DFT results

Formula	Space group	System	experiment	Theory	Remark	Total (electronic + ionic) dielectric constant
ordered Ga2SeTe0.5S1.5	P1	-	-	DFT (r2SCAN)	doubtful	10
Bi4O7	P-1	(001)-plane biaxial strain: +2%, cell clamped out of plane	-	DFT (r2SCAN)	-	41
Cs2RbAlF6	Fm-3m	-	-	DFT (r2SCAN)	-	7
ordered CsNa0.75Li0.25Se	I-42m	-	-	DFT (r2SCAN)	-	9
zircon-type lutetium orthovanadate	-	+1.2% axial strain in the [001] direction	-	DFT (r2SCAN)	-	12
beta-silicon nitride	-	[0001]–[1-100] shear strain: +2.25%	unstrained Si3N4 (P63/m): static permittivity 7.9 (ceramic, hot-pressed, at 10 GHz)	DFT (r2SCAN)	-	8
MgLaCuP2	P3m1	biaxial ε∥ = -2.4%, (11-20) plane	-	DFT (PBEsol)	doubtful	21
SrSnO3	R-3	-	SrSnO3 (Pnma): static permittivity 12 (ceramic)	r²SCAN+D3(BJ)-ATM	-	10